Compound	Space group	Case	Theory	Remark	Result
a single Na adatom on Ta(110)	-	-	PBEsol	the same calculation in r2SCAN+rVV10 missed its lab check on metal adatoms	adsorption energy relative to the free atom (negative = bound) -2.282 eV
the reaction HfCp(NH)Cl2* → HfCpNCl2* + H* on Hf/N-terminated HfN(100)	-	-	harmonic transition-state theory on RPBE//rev-vdW-DF2	the barrier may be too low, as DFT didn't follow the whole path	log10 of the rate constant of the forward reaction in s⁻¹ at 200 °C 3.2; log10 of the rate constant of the forward reaction in s⁻¹ at 300 °C 5.0; log10 of the rate constant of the forward reaction in s⁻¹ at 400 °C 6.3; base-10 logarithm of the per-site reverse rate constant in s⁻¹ at 300 °C and unit coverages 6.9
amorphous indium tungsten zinc oxide (In:W:Zn = 3:1:2 in atomic ratio) with interstitial hydrogen	-	model 4 (155 atoms/cell), Fermi level at EC, reservoir ½H2	r²SCAN	a learned potential made the glass; not checked against measurements	formation energy at the most stable site in charge state +1 -1.17 eV; formation energy at the most stable site in charge state -1 (hydride only at charge -1) 0.25 eV
aqueous Si–C bond cleavage in the low-k SiCOH model cluster Si(OH)2F–CH3 by H2O with the assistance of ethylenediamine	-	3 extra explicit H2O, [etchant] = 1 M, associative pathway	ωB97M-V/C-PCM//B3LYP-D4	this method missed its lab check	Gibbs energy change ΔG for forming the prereaction complex from the separated reactants at 25 °C 6.0 kJ/mol; relative Gibbs free energy of TS1 (Si-O bond forming and 2 H transfers, 25 °C, separated reactants set to zero) 42.9 kJ/mol; Gibbs free energy of the intermediate (adduct) relative to the separated reactants at 25 °C 28.1 kJ/mol; ΔG(TS2) vs. separated reactants (Si–C scission, 2 H transfers, 25 °C) 130.1 kJ/mol; Gibbs energy ΔG of the post-reactive complex relative to the reactants at infinite separation (25 °C) -87.9 kJ/mol
cubic GaP	-	Mg-H pair (Mg_Ga–H_i), charge -1, spin 1/2, about Cs symmetry, nucleus: Ga with 4 P at 2.32 to 2.37 Å, 7.76 Å from the atom with the most spin	PBEsol on HSE06 geometries	this charge is never the stable one; the isotropic part lacks core polarization	⁶⁹Ga isotropic hyperfine coupling 147 MHz; dipolar hyperfine coupling T(⁶⁹Ga) (A∥ = A_iso + 2T) 3.55 MHz
bare Ru(0001)	-	C atom (bonded to 3 H and C; C-C 1.51 Å) of intact adsorbed (3-aminopropyl)triethoxysilane, coverage 0.63 per nm²	r2SCAN+rVV10	-	interatomic distance between bonded C and H atoms 1.09 Å; vertical offset Δz from the highest non-H atom of the pre-adsorption surface 6.8 Å
gaseous TeCl(NiPr2)	-	name: chloro(diisopropylamido)tellurium	B2GP-PLYP-D3(BJ)//ωB97X-D3(BJ)	not checked against measurements	ionization energy without geometry relaxation 7.95 eV; vertical electron affinity 0.11 eV; electron affinity (adiabatic) 1.49 eV; E(neutral) − E(anion) at the anion's equilibrium geometry 2.99 eV
1T-HfS2	P-3m1	interstitial Au atom (Au_i)	r2SCAN+rVV10 with HSE06 band edges	not converged with the cell's size; a lower state may be missing; spin-orbit coupling matters here, and is left out; less sure for a partly filled d or f shell; a charge may not be stable	(3+/2+) defect level above the top of the valence band 0.45 eV; (3+/2+) defect level below the bottom of the conduction band 1.41 eV
gaseous PhNMe2	-	name: N,N-dimethylaniline	CCSD(T)//ωB97X-D3(BJ)	-	ionization energy without geometry relaxation 7.38 eV; adiabatic IE 7.19 eV
sixfold-coordinated site on GaF3(01-12)	-	top Ga atom (originally bonded to 6 F) carrying 1 NMe2 (the surface has 1 F fewer), surface unit cell of 2.01 nm²	r2SCAN+rVV10	a state may be metastable	Bader charge of the Ga atom 2.08 e; total ligand charge from Bader analysis -0.34 e; outward displacement of the Ga atom -0.03 Å; shortest surface bond of the Ga atom 1.91 Å; number of remaining Ga–surface bonds 5
free-standing Hf0.5Zr0.5O2 slab (parent phase: monoclinic P21/c, orientation: (-111), cation layers: 6)	-	Hf and Zr in alternate planes, with 2 H2O taken up on each face, doped with 1 Sr for Hf and 1 O vacancy per 44 Å² cell, dopants in the second cation layer at the face with the higher vacuum level before doping	r2SCAN+rVV10	not checked against measurements; sensitive to the arrangement of H	vacuum-level offset relative to its undoped value (high-E_vac face minus low-E_vac face, labelled prior to doping) -0.64 eV
bare AlN(10-10) surface	-	ordered monolayer of the thiol C11H24OS (R-SH → RS* + H*, R = 11-hydroxyundecyl, H* on a surface anion)	r2SCAN+rVV10 on rev-vdW-DF2 geometries	not checked against measurements; a small difference, which magnifies errors	incremental reaction energy per added molecule (2.59 → 3.24 nm⁻², negative if exothermic) -3.8 eV; incremental reaction energy per added molecule (3.24 → 4.32 nm⁻², negative if exothermic) -4.3 eV
hydroxylated wurtzite ZnO(0001), with 5.6 bridging OH per nm²	-	surface O atom (bonded to 2 H and Zn; donating an H bond to O; 0.6 Å above the adsorbate-free surface's top heavy atom) beside intact adsorbed BCl3, coverage 0.92 per nm²	PBEsol ΔSCF on r2SCAN+rVV10 geometries	its lab check passed, but had no case like this; the slab has an unscreened polarization field; the slab's own field lowers the top's lines by roughly 0.2 eV against the substrate's; at best metastable, as a reacted form is lower; a bond of the surface opens	O 1s core ionization energy (relative to the vacuum level of the surface with no adsorbate, calibrated using one experimental peak) 536.11 eV; O 1s chemical shift referenced to the substrate's own O 1s line 2.59 eV
non-crystalline In-Ga oxide of metal composition In:Ga = 2:1	-	Ga atom (bonded to 5 O; 2.82 Å from the defect) at an O vacancy holding one H (charge +1; as H on metal; the missing O was bonded to 1 In and 2 Ga; nearest metals In at 1.6 Å, Ga at 1.9 Å, Ga at 3.2 Å, In at 3.2 Å and Ga at 3.3 Å)	r²SCAN	such values missed their lab check; a learned potential made the glass; includes a lasting rearrangement of the glass	⁷¹Ga quadrupole coupling constant (C_Q) 16.5 MHz; ηQ 0.46
Ru at the Σ3 STGB (boundary plane (111), tilt axis [1-10]) in bcc W	-	dopant on W site, 1.44 dopant atoms/nm²	r²SCAN	-	minimum Ru-W internuclear distance 2.46 Å; Bader charge of the Ru solute -0.99 e; increase in normal expansion over the pure, solute-free grain boundary -0.06 Å
amorphous InGaZnO4 cooled from the melt at 270 K/ps	-	In atom (bonded to 6 O; 3.38 Å from the defect) at interstitial H (charge +1; as a hydroxyl; nearest metals Ga at 2.4 Å, Zn at 2.5 Å, Ga at 3.2 Å, Ga at 3.3 Å and In at 3.4 Å)	r²SCAN	such values missed their lab check, which had only other elements; a learned potential made the glass; the sign means little, as η is near 1	¹¹⁵In NQCC (C_Q) 164 MHz; ηQ 0.92
the reaction Ir(CH2CHCHCH2)(Cp)* → Ir(CH2CHCCH2)(Cp)* + H* on Ir(211) precovered with 5.5 H per nm²	-	1.82 nm² cell	harmonic transition-state theory on rev-vdW-DF2	this method missed its lab check on clean surfaces' barriers; may be too fast, as any rise to the separated fragments isn't counted	log10 of the rate constant of the forward reaction in s⁻¹ at 200 °C 5.5; log10 of the rate constant of the forward reaction in s⁻¹ at 300 °C 6.8; log10 of the rate constant of the forward reaction in s⁻¹ at 400 °C 7.8; log10 of the reactive sticking coefficient at 300 °C, neglecting site blocking by the layer 0.0
(100) face of Si0.5Ge0.5 with a dimer reconstruction of 2×1 periodicity and one chemisorbed chlorine per dimer atom	-	recoil ejection of GeCl from the surface, kick 50° from the outward normal at a random open azimuth to the group GeCl as a whole, which has 2 Ge-Ge and 1 Ge-Si bonds to the surface and whose Ge lies 2.05 Å below the highest atom, 1.22 nm² cell at 0 K, one trajectory after a recoil of 8.153 eV	r2SCAN molecular dynamics	-	strongest force attracting the GeCl species back towards the surface 2.49 eV/Å; vertical displacement of GeCl at maximum force 0.790 Å; θ of ejected GeCl (from the normal, on clearing the surface) 64 degrees; lateral kinetic energy of GeCl as it clears the surface 1.50 eV; internal (rotational + vibrational) kinetic energy of the ejected GeCl as it comes clear 0.06 eV; kinetic energy in the slab upon escape of the GeCl species 0.93 eV
2H-MoS2	-	C-P pair (C_S–P_S), 2H polytype, at the measured lattice, charge -1, C3v symmetry, local vibrational mode: the 2nd highest of 2	r²SCAN	-	change in harmonic wavenumber when the defect's carbon-12 atom is replaced by carbon-13 -15.4 cm⁻¹
single hafnium adatom at an A-type step, with its square microfacet, on Co(0001)	-	-	transition-state theory on r2SCAN+rVV10 with RPBE's prefactor	this method missed its lab check on barriers	hop-over (roll-over) step-descent rate per path at 25 °C 4.5e-05 s⁻¹; hop-over (roll-over) step-descent rate per path at 100 °C 0.089 s⁻¹; hop-over (roll-over) step-descent rate per path at 250 °C 510 s⁻¹; hop-over (roll-over) step-descent rate per path at 400 °C 62000 s⁻¹
bare tetragonal SrTiO3(001), TiO2-ended	-	ordered monolayer of the amine C4H11N (R-NH2 → RNH2*, R = butyl), 3.3 molecules per nm², 1 per cell	rev-vdW-DF2	not checked against measurements	ΔE_rxn per molecule (vs uncoated surface + gas, negative if favourable) -1.44 eV; monolayer formation energy per unit area from the uncoated surface and the gas (negative if favourable) -4.8 eV/nm²
SiH3SiHSiH3 on Co/Si-terminated CoSi(100) in the presence of preadsorbed chlorine (8.5 × 10¹⁴ atoms/cm²)	-	1.17 nm² surface supercell	RPBE//rev-vdW-DF2	the same calculation in rev-vdW-DF2 missed its lab check on clean surfaces; the surface itself rearranges; the layer rearranges into a higher form than its reference, and a lower one may exist	energy of formation from SiH4(g) and H2(g) 2.27 eV; shift in adsorption energy vs. the clean surface (positive if weaker) 4.43 eV
bare Rh(111)	-	ordered monolayer of the amine C12H27N (R-NH2 → RNH2*, R = dodecyl), 5.36 molecules per nm², 1 per cell	optB88-vdW on rev-vdW-DF2 geometries	this kind of calculation missed its lab check; such changes were mostly too negative; noisy by about 0.05 eV	work function difference (coated minus uncoated) -3.36 eV
the reaction SiH2I2* → SiHI2* + H* on Si-terminated PtSi(011) (axes b < a < c) precovered with 6.3 I per nm²	-	1.58 nm² cell	RPBE//rev-vdW-DF2	not checked against measurements; the surface itself rearranges	reaction energy relative to isolated adsorbed species, without coadsorbate interactions 1.99 eV